{"compound": "cubic SnZrO3", "space_group": "Pm-3m, #221", "system": "at p = 5 GPa", "method": "BLYP", "calculated smallest direct gap [eV]": 1.951}
{"compound": "PaN", "space_group": "P63/mmc", "method": "rev-vdW-DF2", "density of states within about 0.2 eV of the Fermi level [states/eV per atom]": 1.074, "energy relative to the rocksalt structure [meV/atom]": 500.7}
{"compound": "ScAlBN3", "space_group": "P3m1", "method": "PBEsol", "remark": "doubtful", "mean electron effective mass [m_e]": 2.37}
{"compound": "orthorhombic ordered PbZr0.5Ti0.5O3", "space_group": "Imm2, #44", "method": "GLLB-SC", "calculated band gap [eV]": 4.18}